Computed values

Within r2SCAN, NiSi2 (Fm-3m) (fluorite-type structure, in tension along [110], other stresses relaxed) is found to have a length of the most stretched Ni–Si bond at 0% tensile strain of 2.331 Å, a length of the most stretched Ni–Si bond at 1% tensile strain of 2.338 Å, a length of the most stretched Ni–Si bond at 2.5% tensile strain of 2.349 Å, a length of the most stretched Ni–Si bond at 5% tensile strain of 2.370 Å, a length of the most stretched Ni–Si bond at 7.5% tensile strain of 2.396 Å and a length of the most stretched Ni–Si bond at 10% tensile strain of 2.427 Å.